1. trigonal Mo3 S7 Se1 W1 [P3m1, No. 156], (0001) biaxial strain, ε = +2%: PBE+D3(BJ) V/N 18.2 Å³ per atom
2. orthorhombic intermetallic Mn$_{3}$Co [Cmmm, No. 65]: SevenNet-l3i5 (machine-learned potential) enthalpy of formation 0.02 eV atom⁻¹
3. orthorhombic Se3 Te2 Zn5 [Imm2, No. 44], +2% uniaxial deformation along [001]: DFT (r2SCAN) orientationally averaged effective hole mass (harmonic average) 0.386 mₑ, strain energy 1.474 meV/atom, uniaxial stress (tension positive) 0.978 GPa
4. tetragonal intermetallic MnFe$_{2}$Ni$_{9}$ [P4/mmm, No. 123], (001) biaxial strain, ε = -0.8%: DFT (PBEsol) length of lattice vector a 3.468 Å, unit-cell edge length c 10.58 Å, calculated density 9.072 g cm⁻³, avg. NN distance r$_{NN}$ 2.451 Å, minimum first-shell distance around Mn 2.452 Å, longest Mn–X distance (X = first-shell neighbor) 2.495 Å
5. monoclinic S3 Te1 Zn4 [Cm, No. 8]: DFT (LDA) enthalpy of formation -0.61 eV atom⁻¹
6. monoclinic lithium gold copper germanide (Li$_{4}$Au$_{3}$Cu$_{3}$Ge$_{2}$) [Cm, No. 8], +3.6% biaxial (010) strain at constant perpendicular cell length: DFT (PBE) avg. NN distance r$_{NN}$ 2.699 Å, minimum first-shell distance around Ge 2.529 Å, longest Ge–X distance (X = first-shell neighbor) 2.688 Å
7. wurtzite CdSe, at p = 6 GPa: DFT (LDA) calculated lowest direct band-gap energy E$_{dir}$ 0.584 eV; vs experimental value: CdSe (hexagonal, P63mc) at ambient pressure: band gap = 1.75 eV (293 K)
8. tetragonal zirconium titanium nitride (ZrTiN$_{2}$) [P4/mmm, No. 123], (001) biaxial strain, ε = -1.6%: PET-OMAD-S (machine-learned potential) (remark: without LO-TO splitting) highest optical phonon frequency at Γ 623 1/cm